Formula	Symmetry	Functional	Result
tetragonal V₂FeRh	No. 123	r2SCAN	avg. Bader vol. (V) 10.2 Å³; avg. Bader vol. (Fe) 14.2 Å³; avg. Bader vol. (Rh) 18.2 Å³
tetragonal Ca₂Ni₃PtGe₄	No. 115	r2SCAN	avg. Bader vol. (Ca) 12.9 Å³; avg. Bader vol. (Ni) 15.1 Å³; avg. Bader vol. (Pt) 22.8 Å³; avg. Bader vol. (Ge) 18.1 Å³
triclinic SbICl₄	No. 1	r2SCAN+rVV10	avg. Bader vol. (Sb) 25.1 Å³; avg. Bader vol. (I) 43.1 Å³; avg. Bader vol. (Cl) 32.6 Å³
monoclinic CsSb₂F₇	No. 15	r2SCAN	avg. Bader vol. (Cs) 34.3 Å³; avg. Bader vol. (Sb) 20.8 Å³; avg. Bader vol. (F) 16.0 Å³